{"compound": "Mg(0001) on a RuO₂(110) substrate, coincidence cell 2", "method": "r²SCAN+rVV10", "work of separation [J/m²]": 3.17, "shortest distance across [Å]": 1.88, "contact potential [eV]": -1.61}
{"compound": "LaPd₃(111) on a Ba₄Ta₂O₉(0001) substrate", "method": "r²SCAN+rVV10", "remark": "this method failed a lab check: work of separation", "work of separation [J/m²]": 1.03}